Calculated properties

compound  space group  case  functional  result
CuGaTe4Zn2  P222_1  -  r2SCAN meta-GGA  cell volume per atom 28 A^3/atom
Hf2N2S2Sc (0001) surface  R-3m  slab: large  r2SCAN meta-GGA  adsorption energy of CO calculated with the r²SCAN functional -2.32 eV
C3Sb2TaTi3  P2_1/m  -  r2SCAN meta-GGA  shear modulus μ 44 GPa; Young's modulus 109 GPa
TiMoGa6  I41/amd  -  r2SCAN meta-GGA  density ρ 7.74 g cm⁻³; ΔE vs. competing phases 19 meV/atom; cohesive energy per atom 3.69 eV atom⁻¹; DOS(EF) 0.25 per eV per atom
α-La2O9W2  -  -  r2SCAN meta-GGA  net spin moment 0.0 Bohr magnetons per atom
Al3CoO6  R-3  -  r2SCAN meta-GGA  cell volume per atom 9 A^3/atom
Bi9CsTe6Y12  P-31m  -  r2SCAN+rVV10  bulk modulus B0 25 GPa
Sn4Te2Y (0001) surface  P-3m1  -  DFT (PBEsol)  electron work function 5.7 eV